Relaxed structures from a DFT study of As on N's site in Al7BN8 (Cm)

They can include metastable forms and reference structures, such as a clean host or a free molecule. Learned potentials proposed many of the starting structures, and made any amorphous part.

A periodic cell (Al42AsB6N47, charge +6), relaxed in HSE06 with forces of up to 0.11 eV/Å left:
96
Lattice="9.7657 0 0.0055 4.8829 -9.1373 0.0027 -0.0177 0 -10.5579" pbc="T T T"
Al 9.783 -9.124 -10.487
N 12.875 -6.085 -10.545
Al 4.967 -6.047 -10.549
N 5.466 -7.642 -9.684
Al 7.354 -7.628 -9.694
Al 2.501 -4.578 -9.662
N 10.386 -4.57 -9.65
Al 2.495 -1.494 -9.691
N 5.466 -1.529 -9.666
Al 7.312 -1.494 -9.709
N 10.361 -1.441 -9.703
N 10.31 -7.564 -9.647
Al 12.172 -7.516 -9.634
N 5.491 -4.527 -9.64
Al 7.365 -4.438 -9.618
Al 9.665 -1.773 -8.067
Al 4.789 -7.368 -8.026
Al 9.901 -7.597 -7.859
Al 4.952 -4.564 -7.872
Al 9.859 -4.574 -7.889
Al 5.063 -1.549 -7.883
N 3.098 -1.366 -7.863
N 7.945 -7.807 -7.835
N 12.746 -7.471 -7.791
N 3.039 -4.71 -7.81
N 7.933 -4.433 -7.815
N 7.875 -1.592 -7.839
N 10.454 -3.012 -7.053
B 3.011 -0.042 -7.135
Al 12.289 -9.119 -6.988
N 5.551 -6.12 -7.009
Al 7.394 -6.095 -7.027
N 10.6 -6.061 -7.016
B 12.196 -6.024 -6.994
B 7.317 -3.158 -6.994
N 5.731 -3.081 -7.018
Al 2.533 -3.041 -7.026
N 5.588 -0.001 -7.01
N 3.071 -0.07 -5.619
As 5.073 -9.135 -5.517
N 7.876 -3.109 -5.499
N 12.73 -6.08 -5.409
Al 9.763 -3.064 -5.358
Al 4.857 -6.09 -5.3
N 8.019 -6.084 -5.305
Al 9.881 -6.037 -5.291
N 3.171 -3.085 -5.314
Al 5.031 -3.1 -5.277
Al 4.968 -0.034 -5.306
N 12.974 -9.119 -5.082
Al 7.555 -7.692 -4.632
Al 7.368 -1.661 -4.464
Al 2.638 -1.571 -4.485
N 10.49 -1.465 -4.533
N 5.517 -7.69 -4.432
N 10.282 -7.625 -4.406
Al 12.103 -7.525 -4.399
N 5.521 -4.644 -4.362
Al 7.388 -4.637 -4.364
Al 2.502 -4.518 -4.373
N 10.37 -4.495 -4.36
N 5.519 -1.523 -4.37
Al 13.673 -9.057 -2.997
N 7.85 -7.907 -2.816
N 8.269 -1.69 -2.83
Al 10.181 -1.804 -2.693
Al 9.712 -7.619 -2.627
Al 6.031 -7.486 -2.606
Al 9.847 -4.632 -2.581
Al 4.971 -4.509 -2.604
N 3.019 -1.798 -2.595
Al 4.965 -1.548 -2.593
N 12.548 -7.767 -2.5
N 7.94 -4.685 -2.459
N 3.08 -4.486 -2.534
N 0.589 -0.024 -1.897
Al 2.558 -0.233 -1.757
N 10.479 -9.103 -1.692
N 10.38 -6.15 -1.745
Al 12.234 -6.053 -1.697
N 5.828 -5.943 -1.675
B 2.531 -3.172 -1.723
N 10.704 -3.192 -1.711
N 5.614 -3.008 -1.744
Al 7.46 -2.967 -1.737
B 11.883 -8.726 -1.464
B 7.291 -5.598 -1.453
N 12.658 -9.041 -0.191
N 3.022 -3.049 -0.155
Al 14.595 -9.102 -0.084
N 7.869 -5.991 -0.113
N 7.945 -9.124 -0.036
Al 9.772 -6.051 -0.013
Al 9.922 -3.055 -0.015
Al 4.911 -3.036 -0.027
N 8.048 -2.968 0.005

A periodic cell (Al42AsB6N47, charge +5, atomic moments summing to 0.5 μB), relaxed in HSE06 with forces of up to 0.11 eV/Å left:
96
Lattice="9.7657 0 0.0055 4.8829 -9.1373 0.0027 -0.0177 0 -10.5579" pbc="T T T"
Al 9.796 -9.127 -10.491
Al 4.962 -6.045 -10.53
N 5.478 -7.629 -9.717
Al 7.355 -7.628 -9.701
N 10.315 -7.565 -9.655
Al 2.496 -4.578 -9.662
Al 2.487 -1.495 -9.694
N 5.469 -1.533 -9.671
Al 7.317 -1.515 -9.703
N 10.362 -1.457 -9.73
Al 12.181 -7.512 -9.636
N 10.386 -4.573 -9.648
N 5.486 -4.527 -9.631
Al 7.36 -4.443 -9.613
Al 4.81 -7.577 -7.999
Al 9.686 -1.569 -8.023
Al 9.916 -7.591 -7.864
Al 4.938 -4.622 -7.864
Al 9.84 -4.523 -7.89
Al 5.071 -1.562 -7.885
N 3.102 -1.364 -7.865
N 7.955 -7.812 -7.839
N 12.72 -7.441 -7.799
N 3.024 -4.701 -7.812
N 7.918 -4.452 -7.814
N 7.834 -1.679 -7.832
N 10.433 -2.944 -7.068
B 3.009 -0.04 -7.14
Al 12.319 -9.135 -7.016
N 5.527 -6.208 -7.017
Al 7.374 -6.112 -7.03
N 10.58 -6.037 -7.025
B 12.187 -6.029 -7.021
N 5.709 -3.109 -7.025
B 7.316 -3.126 -7.031
Al 2.516 -3.029 -7.03
N 5.599 -0.005 -7.014
N 3.061 -0.067 -5.61
As 5.133 -9.13 -5.495
N 7.871 -3.102 -5.496
N 12.721 -6.078 -5.414
Al 9.759 -3.05 -5.364
Al 4.848 -6.109 -5.296
N 8.001 -6.093 -5.301
Al 9.868 -6.037 -5.301
N 3.163 -3.082 -5.316
Al 5.026 -3.102 -5.287
Al 4.966 -0.034 -5.315
N 12.994 -9.118 -5.11
Al 7.54 -7.692 -4.607
Al 2.63 -1.58 -4.467
Al 7.377 -1.643 -4.468
N 10.487 -1.483 -4.48
N 10.282 -7.626 -4.413
Al 12.104 -7.532 -4.42
N 5.514 -4.646 -4.372
Al 7.382 -4.627 -4.376
Al 2.494 -4.523 -4.384
N 10.361 -4.497 -4.371
N 5.52 -1.523 -4.376
N 5.466 -7.671 -4.322
Al 13.742 -8.995 -3.061
N 7.866 -7.91 -2.799
N 8.252 -1.635 -2.816
Al 10.144 -1.798 -2.656
Al 9.729 -7.626 -2.628
Al 9.849 -4.63 -2.588
Al 4.968 -4.508 -2.612
N 3.037 -1.802 -2.588
Al 4.973 -1.547 -2.597
N 12.557 -7.773 -2.508
Al 6.057 -7.47 -2.546
N 7.943 -4.67 -2.467
N 3.076 -4.487 -2.543
N 0.608 -0.023 -1.88
N 10.383 -6.149 -1.751
Al 2.563 -0.244 -1.75
N 10.495 -9.11 -1.697
Al 12.239 -6.061 -1.708
N 5.836 -5.911 -1.657
B 2.53 -3.171 -1.723
N 10.7 -3.196 -1.707
N 5.614 -3.009 -1.747
Al 7.459 -2.95 -1.746
B 11.911 -8.748 -1.48
B 7.296 -5.573 -1.445
N 12.664 -9.048 -0.184
N 3.025 -3.052 -0.158
Al 14.603 -9.104 -0.079
N 7.881 -5.985 -0.117
N 7.96 -9.127 -0.034
N 12.888 -6.079 0.002
Al 9.779 -6.049 -0.013
Al 9.914 -3.057 0.001
Al 4.912 -3.041 -0.026
N 8.039 -2.982 -0.006

A periodic cell (Al42AsB6N47, charge +4), relaxed in HSE06 with forces of up to 0.18 eV/Å left:
96
Lattice="9.7657 0 0.0055 4.8829 -9.1373 0.0027 -0.0177 0 -10.5579" pbc="T T T"
Al 5.063 -6.077 -10.552
N 12.949 -6.156 -10.467
Al 9.699 -6.112 -10.549
N 8.011 -3.107 -10.547
N 3.086 -0.037 -10.522
Al 4.957 -0.037 -10.544
Al 12.182 -7.74 -9.899
N 10.309 -7.608 -9.653
Al 7.343 -1.62 -9.703
N 10.379 -1.589 -9.73
Al 2.49 -1.54 -9.659
Al 7.397 -7.696 -9.643
N 5.463 -4.555 -9.597
Al 7.364 -4.565 -9.638
N 10.356 -4.639 -9.616
Al 12.221 -4.636 -9.65
N 5.479 -1.569 -9.644
N 5.397 -7.735 -9.392
N 12.558 -7.833 -8.06
Al 4.18 -6.709 -8.067
Al 9.752 -1.751 -8.037
Al 10.668 -7.53 -7.855
Al 9.777 -4.56 -7.859
Al 5.039 -1.478 -7.87
N 7.884 -4.508 -7.79
Al 5.068 -4.367 -7.812
N 7.897 -1.772 -7.822
N 3.131 -1.415 -7.759
N 7.498 -7.986 -7.686
N 3.069 -4.758 -7.744
As 5.668 -8.594 -7.629
N 10.405 -9.1 -6.965
N 5.445 -5.928 -6.99
B 7.347 -3.052 -6.954
N 10.452 -3.052 -7.007
Al 7.408 -0.176 -6.984
Al 7.278 -6.102 -6.948
N 10.641 -5.939 -6.898
Al 2.516 -3.001 -6.937
N 5.746 -2.938 -6.944
B 3.019 -0.128 -6.934
B 12.083 -5.632 -6.666
N 12.723 -6.012 -5.367
N 7.875 -3.05 -5.41
N 3.025 -0.042 -5.426
N 12.84 -9.125 -5.251
N 7.975 -6.108 -5.27
Al 9.763 -3.028 -5.277
Al 9.834 -9.126 -5.222
Al 9.827 -6.068 -5.193
Al 4.875 -6.027 -5.248
N 3.128 -3.053 -5.23
Al 5.008 -3.027 -5.206
Al 4.877 -9.066 -5.074
Al 7.384 -7.585 -4.352
Al 7.375 -4.603 -4.351
N 10.391 -1.498 -4.395
N 10.352 -7.607 -4.333
Al 12.209 -7.617 -4.341
N 5.495 -7.541 -4.35
N 5.502 -4.57 -4.325
Al 2.464 -4.476 -4.261
N 10.357 -4.519 -4.336
Al 2.511 -1.565 -4.339
N 5.492 -1.491 -4.325
Al 7.358 -1.52 -4.349
Al 4.941 -7.623 -2.558
Al 4.964 -4.559 -2.556
Al 9.827 -4.609 -2.563
Al 4.95 -1.553 -2.553
Al 9.847 -1.528 -2.573
N 12.8 -7.743 -2.529
Al 9.842 -7.618 -2.544
N 7.918 -7.505 -2.511
N 7.914 -4.756 -2.505
N 3.047 -4.445 -2.465
N 3.029 -1.676 -2.499
N 7.927 -1.429 -2.546
B 7.335 -6.124 -1.751
N 10.603 -3.071 -1.768
B 7.334 -0.085 -1.76
N 5.539 -9.133 -1.711
N 5.717 -6.118 -1.719
N 10.435 -6.105 -1.678
Al 12.277 -6.1 -1.685
B 2.451 -3.068 -1.717
N 5.55 -3.061 -1.697
Al 7.384 -3.085 -1.712
Al 2.493 -0.02 -1.704
N 5.704 -0.023 -1.731
N 7.863 -0.111 -0.234
N 7.808 -6.142 -0.078
N 2.979 -3.091 -0.093
Al 4.868 -3.065 -0.006
Al 9.902 -3.128 -0.043
Al 9.734 -0.084 -0.019

A periodic cell (Al42AsB6N47, charge +3, atomic moments summing to 0.6 μB), relaxed in HSE06:
96
Lattice="9.7657 0 0.0055 4.8829 -9.1373 0.0027 -0.0177 0 -10.5579" pbc="T T T"
N 12.913 -6.068 -10.536
N 8.013 -3.057 -10.539
N 3.099 -0.004 -10.51
Al 4.968 -0.008 -10.537
Al 7.335 -1.467 -9.916
N 10.37 -7.602 -9.652
Al 12.227 -7.564 -9.72
Al 2.469 -4.59 -9.652
N 5.46 -1.564 -9.663
N 10.297 -1.567 -9.727
Al 2.4 -1.481 -9.691
N 5.51 -7.642 -9.649
Al 7.408 -7.639 -9.626
N 10.343 -4.617 -9.625
N 5.477 -4.535 -9.608
Al 7.349 -4.528 -9.632
Al 9.408 -1.951 -8.136
N 7.717 -1.33 -8.082
Al 4.804 -7.311 -8.013
Al 9.959 -7.63 -7.864
Al 4.909 -4.543 -7.853
Al 5.83 -1.592 -7.871
N 12.75 -7.351 -7.824
Al 9.848 -4.673 -7.846
N 3.01 -4.611 -7.799
N 8.058 -7.701 -7.743
N 7.909 -4.478 -7.724
N 2.568 -1.101 -7.655
As 0.891 -0.292 -7.199
Al 12.333 -8.975 -6.993
N 5.55 -6.058 -6.987
N 10.618 -6.112 -6.976
B 12.207 -6.032 -6.964
N 10.317 -3.118 -7.032
Al 2.391 -3.015 -6.965
N 5.578 -0.018 -6.969
B 7.872 -8.966 -6.884
Al 7.389 -6.143 -6.925
N 5.784 -3.175 -6.914
B 7.25 -3.506 -6.726
N 7.999 -9.078 -5.356
N 12.76 -6.068 -5.411
N 7.859 -3.127 -5.385
N 12.881 -9.132 -5.25
Al 4.884 -6.084 -5.261
Al 9.761 -3.079 -5.278
N 3.111 -3.014 -5.288
N 8.021 -6.093 -5.22
Al 9.899 -6.095 -5.231
Al 4.974 -3.054 -5.21
Al 4.999 0.001 -5.224
Al 4.905 -9.12 -4.946
Al 2.501 -4.519 -4.364
N 10.394 -4.547 -4.362
N 10.406 -1.575 -4.355
Al 2.538 -1.534 -4.352
Al 7.363 -1.526 -4.362
N 5.536 -7.559 -4.319
Al 7.426 -7.565 -4.302
N 10.405 -7.621 -4.329
Al 12.258 -7.599 -4.349
Al 7.363 -4.656 -4.279
N 5.488 -4.597 -4.335
N 5.508 -1.525 -4.341
Al 9.859 -7.6 -2.553
Al 9.858 -4.604 -2.59
Al 4.956 -4.547 -2.56
Al 4.973 -1.534 -2.556
N 12.825 -7.719 -2.544
Al 4.976 -7.593 -2.534
N 7.942 -7.475 -2.472
N 7.941 -4.724 -2.483
N 3.049 -4.414 -2.522
N 3.052 -1.645 -2.517
Al 9.854 -1.539 -2.549
N 7.942 -1.414 -2.549
B 12.233 -9.08 -1.759
N 10.618 -3.072 -1.777
Al 7.396 -9.133 -1.696
N 10.602 -9.133 -1.734
N 5.737 -6.073 -1.726
B 7.359 -6.093 -1.694
N 10.448 -6.09 -1.702
Al 12.281 -6.067 -1.707
Al 7.389 -3.071 -1.718
B 2.463 -3.048 -1.748
N 5.553 -3.046 -1.698
N 0.676 -0.001 -1.739
N 12.763 -9.066 -0.243
N 7.865 -6.087 -0.082
Al 9.909 -3.119 -0.066
N 2.958 -3.037 -0.108
Al 5.039 -6.058 -0.004
Al 9.759 -6.103 -0.007
Al 4.85 -3.054 0.001
Al 9.762 -0.006 -0.031

A periodic cell (Al42AsB6N47, charge +2), relaxed in HSE06:
96
Lattice="9.7657 0 0.0055 4.8829 -9.1373 0.0027 -0.0177 0 -10.5579" pbc="T T T"
Al 4.826 -3.039 -10.552
N 7.977 -9.135 -10.505
N 12.895 -6.048 -10.54
N 8 -3.061 -10.543
Al 4.964 -0.003 -10.531
Al 7.352 -1.467 -9.902
N 5.5 -7.588 -9.721
N 10.372 -7.598 -9.652
Al 12.231 -7.55 -9.71
N 5.469 -1.555 -9.661
N 10.28 -1.557 -9.721
Al 2.383 -1.458 -9.658
Al 7.385 -7.629 -9.632
Al 2.46 -4.576 -9.645
N 10.335 -4.617 -9.617
N 5.469 -4.522 -9.615
Al 7.34 -4.527 -9.63
Al 9.448 -1.884 -8.086
N 7.72 -1.342 -8.07
Al 4.848 -7.373 -8.04
Al 9.953 -7.635 -7.863
Al 4.898 -4.553 -7.858
Al 5.835 -1.588 -7.866
N 8.06 -7.702 -7.751
N 12.763 -7.34 -7.83
Al 9.837 -4.668 -7.839
N 3.002 -4.593 -7.798
N 7.899 -4.488 -7.723
N 2.553 -1.109 -7.661
As 0.843 -0.195 -7.129
Al 12.355 -8.969 -6.988
N 5.538 -6.061 -7.005
N 10.613 -6.115 -6.977
B 12.207 -6.041 -6.972
N 10.307 -3.125 -7.022
Al 2.378 -2.986 -6.964
N 5.595 -0.014 -6.966
B 7.827 -8.98 -6.892
Al 7.375 -6.155 -6.931
N 5.777 -3.176 -6.918
B 7.244 -3.509 -6.73
N 12.755 -6.076 -5.412
N 7.853 -3.136 -5.383
N 8.003 -9.091 -5.35
Al 4.881 -6.112 -5.277
Al 9.76 -3.081 -5.267
N 3.102 -3.018 -5.282
N 8.011 -6.105 -5.222
Al 9.893 -6.106 -5.233
Al 4.964 -3.06 -5.215
Al 4.996 -0.006 -5.228
N 7.996 -0.005 -5.237
Al 0.051 -0.048 -4.972
N 10.386 -4.562 -4.359
Al 2.494 -4.527 -4.368
Al 7.362 -1.527 -4.356
N 5.52 -7.586 -4.317
Al 7.408 -7.581 -4.309
N 10.405 -7.628 -4.327
Al 12.263 -7.613 -4.347
Al 7.353 -4.664 -4.286
N 5.476 -4.609 -4.348
N 10.389 -1.623 -4.28
Al 2.514 -1.542 -4.343
N 5.505 -1.534 -4.339
Al 9.848 -7.601 -2.556
Al 9.853 -4.601 -2.586
Al 4.946 -4.546 -2.574
Al 4.964 -1.533 -2.557
N 12.817 -7.717 -2.534
Al 4.971 -7.6 -2.539
N 7.932 -7.476 -2.476
N 7.934 -4.719 -2.49
N 3.039 -4.413 -2.522
N 3.047 -1.645 -2.507
Al 9.842 -1.55 -2.517
N 7.927 -1.414 -2.532
Al 7.387 -9.133 -1.689
N 10.591 -9.132 -1.73
B 12.226 -9.08 -1.75
N 5.728 -6.063 -1.746
B 7.348 -6.088 -1.701
N 10.436 -6.092 -1.703
Al 12.269 -6.065 -1.707
Al 7.375 -3.071 -1.715
N 10.61 -3.083 -1.748
B 2.452 -3.043 -1.733
N 5.539 -3.047 -1.7
N 0.669 -0.003 -1.732
N 12.757 -9.06 -0.235
N 7.864 -6.079 -0.089
N 2.952 -3.02 -0.095
Al 4.88 -9.122 -0.024
Al 9.755 -6.1 -0.004
Al 5.024 -6.035 -0.026
Al 9.895 -3.113 -0.041

A periodic cell (Al42AsB6N47, charge +1, atomic moments summing to 0.6 μB), relaxed in HSE06:
96
Lattice="9.7657 0 0.0055 4.8829 -9.1373 0.0027 -0.0177 0 -10.5579" pbc="T T T"
Al 5.02 -6.061 -10.55
N 12.909 -6.094 -10.534
N 8.022 -3.062 -10.545
N 3.106 -0.006 -10.525
Al 4.983 -0.006 -10.547
Al 9.751 -0.016 -10.529
N 10.36 -7.595 -9.664
Al 12.213 -7.585 -9.697
N 5.48 -1.553 -9.671
Al 7.332 -1.571 -9.704
N 10.377 -1.56 -9.689
N 5.489 -7.625 -9.613
Al 7.397 -7.646 -9.622
Al 2.488 -4.607 -9.648
N 10.371 -4.617 -9.636
N 5.488 -4.53 -9.626
Al 7.372 -4.54 -9.643
Al 2.507 -1.511 -9.638
Al 4.721 -7.259 -7.969
Al 9.638 -1.848 -8.026
Al 9.936 -7.622 -7.861
Al 9.833 -4.627 -7.858
Al 4.952 -4.501 -7.85
Al 5.056 -1.52 -7.869
N 8.042 -7.734 -7.797
N 12.679 -7.434 -7.822
N 3.035 -4.691 -7.803
N 7.919 -4.457 -7.801
N 7.809 -1.72 -7.836
N 3.173 -1.416 -7.807
As 0.814 -0.021 -7.077
Al 7.39 -6.106 -6.985
N 10.59 -6.09 -6.984
B 12.175 -6.062 -6.979
N 5.542 -6.001 -6.984
B 7.301 -3.069 -6.993
N 10.427 -3.121 -7.005
Al 2.509 -3.033 -6.994
N 5.712 -3.042 -6.984
B 2.815 -0.011 -7.016
N 5.596 -0.002 -6.99
Al 7.435 -0.011 -6.986
N 7.973 -9.135 -5.391
N 12.741 -6.085 -5.4
N 7.862 -3.043 -5.406
Al 9.848 -9.134 -5.255
Al 4.876 -6.074 -5.263
N 7.998 -6.094 -5.255
N 3.116 -3.038 -5.261
Al 9.758 -3.037 -5.288
N 12.793 -9.129 -5.197
Al 9.87 -6.08 -5.245
Al 4.992 -3.044 -5.245
Al 14.581 -9.082 -4.92
Al 7.399 -7.589 -4.357
N 5.491 -4.583 -4.351
Al 7.37 -4.602 -4.367
Al 2.484 -4.526 -4.369
N 10.37 -4.531 -4.363
Al 2.521 -1.537 -4.37
N 10.362 -7.61 -4.333
Al 12.214 -7.601 -4.332
N 5.501 -7.539 -4.279
N 5.487 -1.515 -4.336
Al 7.342 -1.526 -4.338
N 10.383 -1.535 -4.336
Al 9.834 -7.602 -2.56
Al 9.838 -4.593 -2.593
Al 4.959 -4.547 -2.581
Al 4.952 -1.536 -2.565
N 12.808 -7.741 -2.502
Al 4.96 -7.592 -2.507
N 7.92 -7.487 -2.503
N 7.924 -4.71 -2.52
N 3.043 -4.435 -2.525
N 3.034 -1.652 -2.515
Al 9.85 -1.529 -2.533
N 7.932 -1.398 -2.51
N 10.609 -3.07 -1.76
N 5.54 -9.133 -1.696
N 5.725 -6.066 -1.72
B 7.348 -6.091 -1.717
N 10.433 -6.089 -1.713
Al 12.27 -6.079 -1.699
B 2.466 -3.054 -1.734
Al 7.388 -3.061 -1.707
N 5.551 -3.046 -1.715
Al 2.498 -0.001 -1.694
N 5.716 0 -1.737
B 7.341 -0.001 -1.721
N 7.861 -6.096 -0.118
N 2.983 -3.059 -0.132
N 7.872 -0.005 -0.123
Al 9.756 -6.098 -0.009
Al 4.875 -3.051 -0.012
Al 9.919 -3.098 -0.03

A periodic cell (Al42AsB6N47), relaxed in HSE06:
96
Lattice="9.7657 0 0.0055 4.8829 -9.1373 0.0027 -0.0177 0 -10.5579" pbc="T T T"
N 12.896 -6.076 -10.541
N 8.013 -3.063 -10.544
Al -0.008 -0.001 -10.523
N 3.105 -0.001 -10.522
Al 4.981 0 -10.544
N 5.486 -7.575 -9.693
N 10.367 -7.592 -9.667
Al 12.223 -7.572 -9.689
Al 7.34 -1.567 -9.692
N 10.37 -1.562 -9.69
N 5.484 -1.546 -9.67
Al 7.377 -7.638 -9.625
Al 2.482 -4.598 -9.645
N 10.366 -4.62 -9.631
N 5.483 -4.517 -9.634
Al 7.366 -4.54 -9.642
Al 2.495 -1.5 -9.628
Al 4.777 -7.326 -7.999
Al 9.66 -1.81 -7.996
Al 9.935 -7.625 -7.863
Al 9.827 -4.627 -7.853
Al 4.944 -4.511 -7.856
Al 5.054 -1.512 -7.865
N 8.048 -7.727 -7.803
N 12.697 -7.413 -7.83
N 3.03 -4.68 -7.805
N 7.914 -4.459 -7.801
N 7.814 -1.725 -7.833
N 3.168 -1.412 -7.806
As 5.656 -9.136 -7.027
Al 7.382 -6.114 -6.99
N 10.59 -6.095 -6.987
B 12.185 -6.069 -6.997
N 5.539 -6.004 -7.004
B 7.303 -3.068 -6.999
N 10.422 -3.132 -7.002
Al 2.5 -3.025 -6.993
N 5.708 -3.042 -6.99
B 2.775 -0.002 -7.008
N 5.615 0.001 -6.99
Al 7.469 0 -6.978
N 12.744 -6.09 -5.401
N 7.862 -3.048 -5.404
N 3.105 -0.001 -5.384
Al 4.881 -6.105 -5.281
N 7.996 -6.102 -5.256
N 3.113 -3.037 -5.259
Al 4.989 -3.05 -5.251
Al 9.764 -3.033 -5.279
Al 4.974 -0.001 -5.258
Al 9.872 -6.089 -5.248
N 7.913 0 -5.179
Al 9.736 -0.001 -4.949
Al 7.387 -7.602 -4.361
N 5.488 -4.594 -4.367
Al 7.368 -4.607 -4.374
Al 2.485 -4.532 -4.377
N 10.37 -4.543 -4.364
Al 2.504 -1.538 -4.364
N 5.494 -7.557 -4.267
N 10.372 -7.613 -4.332
Al 12.23 -7.611 -4.328
N 10.377 -1.581 -4.264
N 5.49 -1.525 -4.335
Al 7.347 -1.527 -4.331
Al 9.832 -7.603 -2.564
Al 9.839 -4.592 -2.593
Al 4.957 -4.547 -2.597
Al 4.949 -1.535 -2.568
N 12.806 -7.74 -2.49
Al 4.961 -7.599 -2.507
N 7.919 -7.487 -2.505
N 7.924 -4.703 -2.526
N 3.041 -4.436 -2.529
N 3.036 -1.652 -2.508
Al 9.844 -1.54 -2.504
N 7.924 -1.399 -2.493
N 5.725 -6.054 -1.74
B 7.344 -6.085 -1.721
N 10.427 -6.091 -1.716
Al 12.264 -6.077 -1.702
B 2.461 -3.053 -1.723
Al 7.381 -3.061 -1.704
N 10.608 -3.083 -1.737
N 5.545 -3.047 -1.719
N 0.656 0 -1.69
Al 2.494 -0.001 -1.691
N 5.71 0 -1.735
B 7.341 -0.001 -1.71
N 7.865 -6.088 -0.125
N 2.982 -3.051 -0.128
N 7.872 -0.001 -0.115
Al 9.755 -6.098 -0.008
Al 5.026 -6.039 -0.017
Al 9.91 -3.099 -0.014
Al 4.873 -3.04 -0.011

A periodic cell (Al42AsB6N47, charge -1, atomic moments summing to 0.4 μB), relaxed in HSE06 with forces of up to 0.36 eV/Å left:
96
Lattice="9.7657 0 0.0055 4.8829 -9.1373 0.0027 -0.0177 0 -10.5579" pbc="T T T"
N 7.979 -9.133 -10.511
N 8.005 -3.068 -10.535
Al -0.012 0.001 -10.525
Al 4.973 -0.008 -10.542
N 5.488 -7.572 -9.693
N 10.366 -7.596 -9.677
Al 12.224 -7.573 -9.726
Al 2.485 -4.594 -9.683
N 5.477 -1.551 -9.66
Al 7.333 -1.576 -9.674
N 10.364 -1.558 -9.679
Al 7.378 -7.631 -9.622
N 10.366 -4.615 -9.64
N 5.486 -4.523 -9.636
Al 7.367 -4.549 -9.64
Al 2.489 -1.493 -9.612
Al 4.772 -7.321 -8.003
Al 9.66 -1.801 -7.985
Al 9.936 -7.625 -7.873
N 12.693 -7.419 -7.872
N 3.031 -4.667 -7.851
Al 9.829 -4.625 -7.862
Al 4.942 -4.514 -7.86
Al 5.049 -1.513 -7.857
N 8.049 -7.728 -7.8
N 7.916 -4.461 -7.801
N 7.814 -1.725 -7.816
N 3.164 -1.411 -7.79
N 10.498 -9.134 -6.988
Al 12.353 -9.118 -6.967
Al 7.382 -6.113 -6.985
N 10.58 -6.095 -7.008
B 12.19 -6.072 -7.034
N 5.539 -6.004 -7
B 7.303 -3.06 -6.989
N 10.423 -3.132 -7.002
Al 2.503 -3.043 -6.987
N 5.704 -3.043 -6.986
As 0.771 -0.004 -7.025
B 2.777 -0.005 -6.996
N 12.735 -6.089 -5.53
N 7.867 -3.044 -5.403
N 3.115 -0.005 -5.381
Al 4.856 -6.106 -5.268
N 8.002 -6.102 -5.254
Al 9.888 -6.09 -5.252
Al 9.774 -3.04 -5.272
Al 9.873 -9.131 -5.248
N 12.786 -9.112 -5.161
N 3.107 -3.062 -5.248
Al 4.982 -3.053 -5.246
Al 9.728 0 -4.946
Al 7.392 -7.604 -4.356
N 5.493 -4.591 -4.368
Al 7.371 -4.606 -4.368
N 10.382 -4.547 -4.365
Al 2.508 -1.549 -4.358
N 5.501 -7.566 -4.27
N 10.385 -7.61 -4.332
Al 12.264 -7.539 -4.284
Al 2.517 -4.6 -4.335
N 10.377 -1.579 -4.266
N 5.491 -1.527 -4.335
Al 7.35 -1.516 -4.323
Al 9.852 -7.608 -2.563
Al 4.918 -4.564 -2.601
Al 9.859 -4.588 -2.593
Al 4.941 -1.544 -2.566
Al 4.92 -7.585 -2.516
N 7.931 -7.478 -2.501
N 7.935 -4.712 -2.522
N 3.02 -4.305 -2.464
N 3.032 -1.61 -2.505
Al 9.837 -1.534 -2.503
N 7.921 -1.437 -2.488
N 12.782 -7.872 -2.424
Al 12.3 -6.078 -1.807
N 5.533 -9.127 -1.688
Al 7.371 -9.116 -1.688
N 5.737 -6.058 -1.739
B 7.351 -6.086 -1.727
N 10.444 -6.091 -1.723
N 5.54 -3.059 -1.719
Al 7.375 -3.082 -1.702
N 10.592 -3.062 -1.728
B 2.463 -3.017 -1.713
N 5.695 -0.024 -1.724
B 7.343 -0.035 -1.697
N 7.877 -6.089 -0.122
N 2.981 -3.02 -0.107
N 7.871 -0.03 -0.089
Al 9.771 -6.097 -0.02
N 12.911 -6.075 -0.031
Al 5.02 -6.041 -0.027
Al 9.901 -3.09 -0.012
Al 4.869 -3.044 -0.012
